Simulation summary

A Ge-on-Nb substitution (Ge_Nb) in fergusonite LaNbO4 (1-in-4 replacement) was studied in r²SCAN, where its substitution energy equals 6.42 eV.